According to AM05, Pt6Ge2Si in P-6, #174 (biaxial ε∥ = -1.6%, (11-20) plane) has a DOS within ~0.2 eV of EF of 0.198 states/eV per atom.

At the DFT (PBEsol) level, Zr3O in P6322, #182 (remark: doubtful: the average over energy may be far from the value at the Fermi level itself, and can even change the other way) shows a DOS within ~0.2 eV of EF of 0.701 states/eV per atom.

According to DFT (PBE), HfPtNi2Si4 in Pm has a DOS within ~0.2 eV of EF of 0.364 states/eV per atom.

According to DFT (PBE), Hf2ZrSe6 in P-3m1, #164 (remark: doubtful) has a DOS within ~0.2 eV of EF of 0.332 states/eV per atom.

According to DFT (PBEsol), Cu4In3Sn in Pmm2, #25 (under uniaxial strain of +2% in the [100] direction) has a DOS within ~0.2 eV of EF of 0.348 states/eV per atom, an E_strain of 1.241 meV atom⁻¹ and a stress along the uniaxial loading direction (positive for tension) of 1.087 GPa.

According to r²SCAN+rVV10, SnReS2Se2 in P3m1, #156 has a DOS within ~0.2 eV of EF of 0.354 states/eV per atom.

According to r2SCAN meta-GGA, TlInP2 in P4/mmm, #123 has a DOS within ~0.2 eV of EF of 0.353 states/eV per atom and a ⟨vF⟩ of 8.469 10⁵ m/s.

According to DFT (PBE), Ni3Zn3GaSb in Amm2, #38 has a DOS within ~0.2 eV of EF of 0.414 states/eV per atom.

At the PBEsol+D3(BJ) level, ordered Cd0.75Zn0.25O in P-6m2, #187 (remark: doubtful) shows a DOS within ~0.2 eV of EF of 0.035 states/eV per atom.

At the DFT (PBEsol) level, ordered Ba0.5Ca0.5CuSe2 in P4/mmm, #123 (at the lattice parameters of SrCaCu2Se4) shows a DOS within ~0.2 eV of EF of 0.333 states/eV per atom.

At the DFT (PBEsol) level, ε-FeSi-type nickel monosilicide ((001)-plane biaxial strain: +2%, cell clamped out of plane) shows a DOS within ~0.2 eV of EF of 0.369 states/eV per atom.

According to DFT (PBEsol), FeSi in P213 (on the lattice of RuSi) has a DOS within ~0.2 eV of EF of 0.897 states/eV per atom, a spin polarisation near the Fermi level of -72.03 % and a largest atomic spin magnetic moment of 1.148 Bohr magnetons.

At the DFT (PBE) level, ordered Sn0.5Ge0.5P in I-42d, #122 shows a DOS within ~0.2 eV of EF of 0.153 states/eV per atom.

According to r2SCAN meta-GGA, PdNi in R-3m (started as R-3m) has a DOS within ~0.2 eV of EF of 1.138 states/eV per atom, a ⟨vF⟩ of 3.260 10⁵ m/s, a spin polarisation near the Fermi level of -70.51 % and a largest atomic spin magnetic moment of 0.967 Bohr magnetons.

According to DFT (PBEsol), In2Cu in I4/mcm, #140 (20 GPa) has a DOS within ~0.2 eV of EF of 0.310 states/eV per atom and an enthalpy relative to the Fm-3m phase of -122.3 meV atom⁻¹.

According to WC, IrNi in Cmmm, #65 has a DOS within ~0.2 eV of EF of 1.762 states/eV per atom and a ⟨vF⟩ of 2.979 10⁵ m/s.